First-principles data

HSE06 predicts that HfTa2C3 (space group Immm) has an elastic Debye temperature of 601.7 K.

MACE-MPA-0 (machine-learned potential) predicts that BaEu5Ca2Mg4 (space group I4/mmm) has an elastic Debye temperature of 162.4 K.

LDA gives PbSiS4 (space group I-4) (remark: doubtful: it relaxed to a cell whose proportions differ from the given one's by over 8%) an elastic Debye temperature of 196.7 K.

PET-OMAD-S (machine-learned potential) predicts that In5AlAs6 (space group Pmm2) has an elastic Debye temperature of 244.7 K.

PBEsol predicts that Cs2BaZn2Se3S (space group Cm) has an elastic Debye temperature of 167.7 K.

HSE06 predicts that CaCdOTe (space group P63mc) has an elastic Debye temperature of 244.2 K.

Stillinger-Weber (force field) predicts that Cd4Hg2S3Se3 (space group Cm) has an elastic Debye temperature of 246.8 K.

HSE06 predicts that MgScTa (space group P3m1) has an elastic Debye temperature of 308.5 K.

LDA predicts that TaAl (space group P-6m2) has an elastic Debye temperature of 386.2 K.

HSE06 predicts that InGa2NAs2 (space group Imm2) has an elastic Debye temperature of 348.8 K.

HISS gives ZrLiSi (space group P-6m2) an elastic Debye temperature of 582.6 K.

HSE06 gives ordered Ta0.5Nb0.5W0.5Mo0.5 (space group P4mm) an elastic Debye temperature of 286.1 K.

PBEsol predicts that Rb2K3AuO2Te (space group Pmm2) has an elastic Debye temperature of 178.6 K.

As measured, Nb3Au (A15, Pm-3n) has a Debye temperature of 280 K (calorimetric). r²SCAN gives Nb3Au (space group P4/mmm) an elastic Debye temperature of 274.6 K.

HSE06 predicts that ZrPdSi2 (space group R-3m) has an elastic Debye temperature of 389.1 K.

PBEsol gives B2PN (space group P-4m2) an elastic Debye temperature of 1303 K.

MACE-MPA-0 (machine-learned potential) predicts that Gd3TiO (space group P-4m2) has an elastic Debye temperature of 250.6 K.

PBEsol predicts that CoInSi (space group P2_1/m) has an elastic Debye temperature of 383.3 K.

PBEsol predicts that Zn2ScAl3O8 (space group R-3m) has an elastic Debye temperature of 698.9 K.

PBE0 predicts that Cu2ZnSiO4 (space group C2/m) has an elastic Debye temperature of 505.0 K.

BLYP predicts that Sr2ZnO2Cl2 (space group I4/mmm) has an elastic Debye temperature of 311.7 K.

PBEsol gives IrCu (space group P4/nmm) an elastic Debye temperature of 377.2 K.

r²SCAN gives ScSbSe3 (space group P21/m) an elastic Debye temperature of 187.9 K.

PBEsol gives LaPdAuZn (space group R3m) an elastic Debye temperature of 215.1 K.

PBEsol gives ZrInSn (space group Cmcm) an elastic Debye temperature of 308.3 K.

MACE-MPA-0 (machine-learned potential) gives Y3Lu3Al2O2 (space group Fmmm) an elastic Debye temperature of 332.7 K.

PBEsol gives MgPb2SnS4 (space group C2/m) an elastic Debye temperature of 263.0 K.

HSE06 predicts that Li2MgCl2Br2 (space group Cmmm) has an elastic Debye temperature of 237.0 K.

PET-OMat-S+D3(BJ) (machine-learned potential) gives In2BAs2Sb (space group Imm2) an elastic Debye temperature of 271.8 K.

HSE06 gives MgScHf (space group P3m1) an elastic Debye temperature of 315.2 K.

LDA gives NaK2I3 (space group I4/mmm) an elastic Debye temperature of 149.3 K.

AM05 gives RbLiTlSb (space group R3m) an elastic Debye temperature of 133.3 K.